formula	symmetry	case	theory	remark	Fermi-contact hyperfine coupling a for silicon-29 [MHz]	A_dip(²⁹Si) (A∥ = A_iso + 2A_dip) [MHz]
diamond cubic Si	-	complex of a substitutional Se atom and a substitutional Zn atom (Se_Si–Zn_Si), charge +1, spin 1/2, about Cs symmetry, nucleus: Si with 4 Si at 2.35 to 2.36 Å, 3.8 Å from the atom with the most spin, mean of 2 alike, the lower in isotropic coupling's size of 2 such	r2SCAN on HSE06 geometries	probably depends on the cell's size; the isotropic part lacks core polarization	-4.92	-2.21
beta-Si₃N₄	-	complex of a C substitutional on N and antisite Si on the N sublattice (C_N–Si_N), charge +1, spin 1/2, on the N site with 3 Si at a mean 1.73 Å and the N site with 3 Si at a mean 1.73 Å, about C1 symmetry, nucleus: Si with 1 C at 1.88 Å and 3 Si at 2.21 to 2.32 Å, part of the defect and with the most spin	DD-PBE0 on HSE06 geometries	this charge is never the stable one; the isotropic part lacks core polarization	19.3	-55.5
4H-SiC	-	complex of antisite C on the Si sublattice and an O substitutional on C (C_Si–O_C), 4H polytype, charge +1, spin 1/2, on the hexagonal site of C and the quasi-cubic site of Si, about Cs symmetry, nucleus: Si with 4 C at 1.87 to 1.93 Å, 3.04 Å from the atom with the most spin, mean of 2 alike	r2SCAN on HSE06 geometries	the isotropic part lacks core polarization	-17.3	-2.29
α-quartz SiO2	P3221	S on O's site next to a vacancy of O, charge -1, spin 1/2, about C1 symmetry, nucleus: Si with 3 O at 1.62 to 1.63 Å and 1 S at 2.07 Å, 3.59 Å from the atom with the most spin	PBEsol on HSE06 geometries	a lower, rearranged state exists; the isotropic part lacks core polarization	-31.0	-1.57
zinc-blende Si₀.₅Ge₀.₅	-	interstitial vanadium atom, an ordered alloy, charge +1, spin 2, about Td symmetry, nucleus: Si with 4 Ge at 2.38 to 2.46 Å and 1 V at 2.51 Å, 2.51 Å from the atom with the most spin, mean of 4 alike	DD-PBE0 on HSE06 geometries	the ground state is unsure; a mean over unlike nuclei or directions; the isotropic part lacks core polarization	8.59	0.44
Si2N2O	Cmc21	C on N's site next to C on N's site, charge -1, spin 1/2, about C1 symmetry, nucleus: Si with 1 O at 1.64 Å, 2 N at 1.74 to 1.75 Å and 1 C at 1.76 Å, 4.47 Å from the atom with the most spin	r2SCAN on HSE06 geometries	the isotropic part lacks core polarization	-18.0	-3.07